| Crystal | Symmetry | Functional | Result | lab value |
|---|---|---|---|---|
| Ba₃PdBi₂ | No. 62 | r2SCAN+rVV10 shifted to the HSE06 gap | refractive index at long wavelengths 3.55; electronic permittivity 12.6; refractive index at 589 nm 4.04; birefringence at long wavelengths 0.241; birefringence at 589 nm 0.673; onset of direct absorption at 1 per μm 0.74 eV | - |
| HgUCl4 | C2/c | r2SCAN+rVV10 shifted to the HSE06 gap | refractive index at long wavelengths 1.98; electronic permittivity 3.94; refractive index at 589 nm 2.07; birefringence at long wavelengths 0.053; birefringence at 589 nm 0.104; onset of direct absorption at 1 per μm 1.61 eV | - |
| MnO2 | R-3m | r2SCAN+U+rVV10 shifted to the HSE06 gap | refractive index at long wavelengths 2.48; electronic permittivity 6.13; refractive index at 589 nm 2.62; birefringence at long wavelengths 0.509; birefringence at 589 nm 0.581; Abbe number 13 | MnO2 (phase not stated): refractive index 2.25 (at 589 nm) |
| Ba₂Cu₃O₆ | No. 10 | r2SCAN shifted to the HSE06 gap | refractive index at long wavelengths 2.44; electronic permittivity 5.96; refractive index at 589 nm 3.24; birefringence at long wavelengths 1.002; birefringence at 589 nm 2.910; onset of direct absorption at 1 per μm 1.68 eV | - |